compound & case & theory & remark & interlayer shear mode (SM) frequency for rigid layers [cm^-1] & wavenumber of the rigid-layer breathing mode [cm^-1] \\
\hline
bilayer of α-In2Se3-type Al2Te3 (fourfold side up) on α-In2Se3-type Al2Te3 (fourfold side down) in AbBcA CaBbC stacking & stacking written from the bottom layer up, anion sites capitalized & optB86b-vdW & not checked against measurements & 11.0 & 21.1 \\
a parallel bilayer of CdI2-type ZnBr2 in AbC AbC stacking & sites lettered from the bottom, anions in capitals & optB86b-vdW & not checked against measurements & 13.8 & 28.6 \\
bilayer PbBr$_2$ in the CdI$_2$ structure, parallel, AbC AbC stacked & stacking written from the bottom layer up, anion sites capitalized & rev-vdW-DF2 & not checked against measurements & 13.2 & 21.7 \\
bilayer of ZrSSe (S-Zr-Se from the bottom) on ZrSSe (Se-Zr-S from the bottom) in AcB CbA stacking & stacking written from the bottom layer up, anion sites capitalized & optB86b-vdW & not checked against measurements & 10.4 & 33.4 \\